Calculated properties

HfAg (P4/nmm)
functional: r²SCAN
average Bader volume of Hf: 17.9 Å3
average Bader volume of Ag: 20.3 Å3

Sr3Ca5Co4Fe4O24 (P1)
functional: HSE06
calculated VBM–CBM gap: 0.00 eV

Bi3AuO6 (P2/m)
functional: r²SCAN shifted to the HSE06 gap
calculated absorption onset relative to the band gap: 0.32 eV
direct optical absorption onset E_onset at 10 μm⁻¹: 3.01 eV
optical absorption coefficient for vertical transitions at a wavelength of 589 nm: 0.00 per μm
ideal solar cell efficiency for a 0.5 μm thick absorber with direct absorption only: 8.2 %

lithium copper fluoride LiCuF6 (C2/c)
functional: r²SCAN
E_above_hull: 122 meV per atom
cohesive energy (E_coh): 2.88 eV/atom
volumetric mass density: 3.22 g cm⁻³

barium palladium selenide Ba5PdSe4 (I4/mmm)
functional: r²SCAN+rVV10
ab-plane hole mass: 0.19 mₑ

CaBi5 (Cmmm)
functional: r²SCAN+rVV10
enthalpy of formation: -0.22 eV/atom

BaRuIn2Ga intermetallic (P4/mmm)
functional: r²SCAN
reflectivity (450 nm): 47 %
reflectivity (550 nm): 45 %
reflectivity (633 nm): 48 %
reflectivity (650 nm): 46 %

Rb2TcI2Cl4 (I4/mmm)
functional: r²SCAN+rVV10
cell volume per atom: 31.5 A^3/atom